NbVN2 in Pmm2, Ta_V center, 1 of 8 replaced
functional: DFT-r2SCAN
energy of substitution: -0.2 eV